Computed values

crystal  system  method  remark  work function with the adsorbate [eV]
clean NiAl(110) slab  intact adsorbed CF3, surface coverage 1.08 nm⁻²  r2SCAN on r2SCAN+rVV10 geometries  at best metastable, as a reacted form is lower  5.56
pristine rhodium (111) substrate  intact adsorbed SO2, surface coverage 1.01 nm⁻²  r2SCAN on r2SCAN+rVV10 geometries  -  5.84
pristine molybdenum (110) substrate  adsorbed product of the step NMe2* → MeN=CH2* + H* (earlier: NMe2 is adsorbed alone), surface coverage 0.89 nm⁻²  r2SCAN on r2SCAN+rVV10 geometries  the product may have lower forms  4.10
pristine ruthenium (0001) substrate  adsorbed atomic N, surface coverage 0.99 nm⁻²  r2SCAN on r2SCAN+rVV10 geometries  -  5.11
bare (010) surface of NiSi (space group Pnma, b < a and b < c)  intact adsorbed CF3COOH, surface coverage 0.89 nm⁻²  r2SCAN on r2SCAN+rVV10 geometries  the thin slab distorts; the surface is metastable, as it has a lower form; at best metastable, as a reacted form is lower  4.93
pristine aluminum (111) substrate  adsorbed product of the step Mo(CO)6 → Mo(CO)5* + CO*, surface coverage 0.91 nm⁻²  r2SCAN on r2SCAN+rVV10 geometries  the product may have lower forms  4.59
Ir(111), with a quarter layer of O in fcc hollows (2×2)  reacted ZnEt2 (split into C2H5Zn (on Ir) and C2H5 (on Ir)), coverage 0.98 per nm²  r2SCAN on r2SCAN+rVV10 geometries  other products may be lower  5.26
pristine copper (111) substrate  intact adsorbed Me2NNH2, surface coverage 1.14 nm⁻²  r2SCAN on r2SCAN+rVV10 geometries  -  3.17
Si-terminated bare CoSi2(111) surface (outermost trilayer Si-Co-Si)  intact adsorbed SiCl2, surface coverage 0.91 nm⁻²  r2SCAN on r2SCAN+rVV10 geometries  -  5.32
clean c-TaN(100) with a distorted structure  intact adsorbed EtOH, surface coverage 0.65 nm⁻²  r2SCAN on r2SCAN+rVV10 geometries  the thin slab distorts; the surface is metastable, as it has a lower form  2.77
TiN(111), with a full layer of O in the places of the next N, and H on one O in three  reacted HBr (split into Br (with no bond to the surface) and H (on O)), coverage 1.08 per nm²  r2SCAN on r2SCAN+rVV10 geometries  an idealized termination; other products may be lower  5.20
pristine cobalt (0001) substrate  reacted EtSH (split into C2H5S (on Co) and H (on Co)), surface coverage 1.19 nm⁻²  r2SCAN on r2SCAN+rVV10 geometries  other products may be lower  4.01
clean C54 TiSi2(001) surface  intact adsorbed SiMe2(NMe2)2, surface coverage 0.64 nm⁻²  r2SCAN on r2SCAN+rVV10 geometries  the thin slab distorts; the surface is metastable, as it has a lower form  2.91
clean RuAl(110) slab  intact adsorbed CO, surface coverage 1.00 nm⁻²  r2SCAN on r2SCAN+rVV10 geometries  -  5.07